Computed values

According to PBEsol, trigonal ScSnIO₆ (P312) (-1.2% biaxial strain in the (0001) plane) (remark: doubtful) has a relative permittivity ε_r (electronic contribution, averaged over directions) of 6.098 and a polarization-averaged long-wavelength refractive index of 2.469.
At the AK13 level, CdPbSSe (P3m1) shows a relative permittivity ε_r (electronic contribution, averaged over directions) of 5.448 and a polarization-averaged long-wavelength refractive index of 2.334.
At the r²SCAN level, CaTiN2 (P4/nmm) (on the lattice of CaHfN2) (remark: doubtful: two programs disagree under PBEsol) shows a relative permittivity ε_r (electronic contribution, averaged over directions) of 7.273 and a polarization-averaged long-wavelength refractive index of 2.697.
At the PBEsol level, RaPH (R3m) (remark: doubtful) shows a relative permittivity ε_r (electronic contribution, averaged over directions) of 6.962 and a polarization-averaged long-wavelength refractive index of 2.639.
At the PBEsol level, orthorhombic Y₄GaN₅ (yttrium gallium nitride) (Immm) (remark: doubtful) shows a relative permittivity ε_r (electronic contribution, averaged over directions) of 10.84 and a polarization-averaged long-wavelength refractive index of 3.293.
At the r²SCAN level, Cs2Rb2BeAsP (R3m) shows a relative permittivity ε_r (electronic contribution, averaged over directions) of 4.354 and a polarization-averaged long-wavelength refractive index of 2.087.
According to SG4, Li2BeSiTe4 (I-4) has a relative permittivity ε_r (electronic contribution, averaged over directions) of 7.188, a polarization-averaged long-wavelength refractive index of 2.681 and a birefringence n_∥ − n_⊥ relative to the optic axis of 0.097.
According to r²SCAN, Cd4BeTe5 (R3m) (+2% uniaxial strain along [0001]) (remark: doubtful) has a relative permittivity ε_r (electronic contribution, averaged over directions) of 7.450 and a polarization-averaged long-wavelength refractive index of 2.729.
At the r²SCAN level, triclinic KVOBr₃Cl (P1) (+0.75% biaxial strain in the (001) plane) (remark: doubtful) shows a relative permittivity ε_r (electronic contribution, averaged over directions) of 3.976 and a polarization-averaged long-wavelength refractive index of 1.994.
According to PBEsol, Al3As2N (Cmc21) has a relative permittivity ε_r (electronic contribution, averaged over directions) of 9.300, a mean phonon thermal conductivity κ_ph at a temperature of 300 K of 27.21 W/mK, a direction-averaged lattice contribution to the thermal conductivity at 300 K with every element isotopically pure of 27.21 W/mK and a polarization-averaged long-wavelength refractive index of 3.050.
At the PBEsol level, monoclinic CsSnCl₂Br (Cm) (remark: doubtful) shows a relative permittivity ε_r (electronic contribution, averaged over directions) of 5.362 and a polarization-averaged long-wavelength refractive index of 2.316.
According to r2SCAN+D3(BJ)-ATM, monoclinic sodium dititanate (C2/m) has a relative permittivity ε_r (electronic contribution, averaged over directions) of 3.442 and a polarization-averaged long-wavelength refractive index of 1.855.
According to PBEsol, Cs2TlPO4 (Imm2) has a relative permittivity ε_r (electronic contribution, averaged over directions) of 3.397 and a polarization-averaged long-wavelength refractive index of 1.843.
At the PBEsol level, tetragonal KRbRuO₂Cl₄ (I4̄m2) shows a relative permittivity ε_r (electronic contribution, averaged over directions) of 3.134 and a polarization-averaged long-wavelength refractive index of 1.770.
At the r²SCAN level, monoclinic ordered Cd₀.₅Zn₀.₅Se₀.₂₅Te₀.₇₅ (Cm) (on the lattice of Mg2Zn2SeTe3) (remark: doubtful) shows a relative permittivity ε_r (electronic contribution, averaged over directions) of 7.492 and a polarization-averaged long-wavelength refractive index of 2.737.
According to r2SCAN+D3(BJ), monoclinic ZnAl₂Se₂S₂ (P2) has a relative permittivity ε_r (electronic contribution, averaged over directions) of 5.234 and a polarization-averaged long-wavelength refractive index of 2.288.